{"formula": "Hf3AlN2", "sg": "No. 71", "xc": "HISS+SOC", "D(E) averaged from about 0.2 eV below to about 0.2 eV above EF [states/eV per atom]": 0.230}
{"formula": "Pd5ZnSe", "sg": "No. 123", "xc": "rSCAN", "D(E) averaged from about 0.2 eV below to about 0.2 eV above EF [states/eV per atom]": 0.273}
{"formula": "Ba2AgCuS4", "sg": "No. 123", "xc": "r²SCAN-L", "D(E) averaged from about 0.2 eV below to about 0.2 eV above EF [states/eV per atom]": 0.358}
{"formula": "stannite-type Cu2MnSnSe4", "case": "(001)-plane biaxial strain: -1%", "xc": "DFT (LDA)", "D(E) averaged from about 0.2 eV below to about 0.2 eV above EF [states/eV per atom]": 0.124, "spin polarization P close to the Fermi level [%]": 18.37, "largest atomic spin magnetic moment [Bohr magnetons]": 4.556}